Computed values

Compound & Symmetry & Functional & Result \\
\hline
Ni2PuSi2 & #139 & DFT-r2SCAN & largest atom-resolved magnetic moment 4.80 μ_B; μ_0M_s 0.00 T; magnitude of the spin polarisation P at the Fermi energy 0.0 %; magnetic energy difference ΔE = E_other − E_FM (lowest-energy other order) -49 meV per magnetic atom \\
(H3O)Cs2HSeO4(SeO4)·H2O & #1 & DFT-r2SCAN & V/N 18.9 Å³/atom \\